Calculated properties

compound, space group, case, method, remark, result
Hg5STe4, R3m, -, r²SCAN, -, "near-Fermi-level density of states (DOS, window half-width ≈ 0.2 eV) 0.053 states/eV per atom"
Co1 Mn2 Sn1, F-43m, -, TM, -, "near-Fermi-level density of states (DOS, window half-width ≈ 0.2 eV) 1.266 states/eV per atom; average electron speed at the Fermi level 2.203 10⁵ m/s; spin polarization around the Fermi energy -58.49 %; maximum site-projected spin moment 3.127 Bohr magnetons"
Al4 Y1 Zn1, Immm, -, WC, -, "near-Fermi-level density of states (DOS, window half-width ≈ 0.2 eV) 0.343 states/eV per atom"
Ti2AgPdGa2, P-6m2, at 12 GPa, r²SCAN, -, "near-Fermi-level density of states (DOS, window half-width ≈ 0.2 eV) 0.651 states/eV per atom"
PbGe3Si, Imm2, -, PBEsol, -, "near-Fermi-level density of states (DOS, window half-width ≈ 0.2 eV) 0.112 states/eV per atom"
Ge1 Ru4 Sn1 Zn2, P4/mmm, constrained to the Ru4Zn2GaGe lattice, HSE06, -, "near-Fermi-level density of states (DOS, window half-width ≈ 0.2 eV) 0.657 states/eV per atom"
rock salt HfC, -, -, GW (G0W0@PBE), -, "near-Fermi-level density of states (DOS, window half-width ≈ 0.2 eV) 0.125 states/eV per atom"
Ga1 N1 Rh1 Sr2, P4/mmm, -, LDA, -, "near-Fermi-level density of states (DOS, window half-width ≈ 0.2 eV) 0.555 states/eV per atom"
Mo1 S3 Sn2 Te3, P3m1, -, HSE12s, -, "near-Fermi-level density of states (DOS, window half-width ≈ 0.2 eV) 0.286 states/eV per atom"
Ag3 Pd5, Cmmm, -0.8% uniaxial strain parallel to [010], AM05, -, "near-Fermi-level density of states (DOS, window half-width ≈ 0.2 eV) 0.836 states/eV per atom; total energy per atom referenced to zero strain 0.289 meV atom⁻¹; tension-positive uniaxial stress -0.693 GPa"
Au1 Pd1 Sb1, F-43m, -, MS-B86bl, -, "near-Fermi-level density of states (DOS, window half-width ≈ 0.2 eV) 0.463 states/eV per atom; average electron speed at the Fermi level 8.082 10⁵ m/s"
Hf1 Si7, Fm-3m, -, OFR2, -, "near-Fermi-level density of states (DOS, window half-width ≈ 0.2 eV) 0.383 states/eV per atom"
Au1 Ba1 Ga2 Mg1, Imm2, -, r2SCAN+SOC, -, "near-Fermi-level density of states (DOS, window half-width ≈ 0.2 eV) 0.443 states/eV per atom"
SrCaBr2, R-3m, "+3% uniaxial strain along [1-100], other dimensions held", r²SCAN, -, "near-Fermi-level density of states (DOS, window half-width ≈ 0.2 eV) 0.569 states/eV per atom; average electron speed at the Fermi level 3.149 10⁵ m/s; total energy per atom referenced to zero strain 2.185 meV atom⁻¹; tension-positive uniaxial stress 0.539 GPa"
PdPtAuCu2, Cm, at 2.5 GPa, HSE06, -, "near-Fermi-level density of states (DOS, window half-width ≈ 0.2 eV) 0.256 states/eV per atom"
Ga1 Ge1 Sb1 Se4, R3m, -, r2SCAN+rVV10, -, "near-Fermi-level density of states (DOS, window half-width ≈ 0.2 eV) 0.144 states/eV per atom"
C1 Ge8 Si1, R3m, -, SCAN+rVV10, -, "near-Fermi-level density of states (DOS, window half-width ≈ 0.2 eV) 0.061 states/eV per atom"
Zr2Pb2CGe3, Pmm2, -, optB86b-vdW, doubtful: it relaxed to a cell whose proportions differ from the given one's by over 8%, "near-Fermi-level density of states (DOS, window half-width ≈ 0.2 eV) 0.599 states/eV per atom"
Ge1 Pb4 Sn3, Amm2, -, LDA, -, "near-Fermi-level density of states (DOS, window half-width ≈ 0.2 eV) 0.126 states/eV per atom"
Ga1 Ni1 W1, P-62m, -, PBEsol, -, "near-Fermi-level density of states (DOS, window half-width ≈ 0.2 eV) 1.067 states/eV per atom; polycrystalline shear modulus in the Voigt-Reuss-Hill approximation 61.70 GPa; VRH-averaged elastic modulus E 170.0 GPa; elastic tensor component C11 306.0 GPa; elastic tensor component C12 168.2 GPa; elastic tensor component C13 220.4 GPa"
ZrPd2Au, I4/mmm, -, r2SCAN-L, -, "near-Fermi-level density of states (DOS, window half-width ≈ 0.2 eV) 0.348 states/eV per atom; average electron speed at the Fermi level 5.666 10⁵ m/s"
fluorite-type FeSi2, -, biaxially strained by +0.5% in the (111) plane, r²SCAN, -, "near-Fermi-level density of states (DOS, window half-width ≈ 0.2 eV) 0.844 states/eV per atom; average electron speed at the Fermi level 4.240 10⁵ m/s; total energy per atom referenced to zero strain 0.494 meV atom⁻¹; mean in-plane normal stress in the tension-positive convention 1.159 GPa"
CaLa2Ga3, P4/mmm, "+2.4% uniaxial strain along [001], other dimensions held", r²SCAN, -, "near-Fermi-level density of states (DOS, window half-width ≈ 0.2 eV) 0.708 states/eV per atom; total energy per atom referenced to zero strain 3.492 meV atom⁻¹; tension-positive uniaxial stress 1.628 GPa"
Ag1 Cu1 Hf1 Ni1, Pmmm, constrained to the HfRhNiCu lattice, MS-PBEl, -, "near-Fermi-level density of states (DOS, window half-width ≈ 0.2 eV) 1.106 states/eV per atom; average electron speed at the Fermi level 2.734 10⁵ m/s; maximum site-projected spin moment 0.000 Bohr magnetons"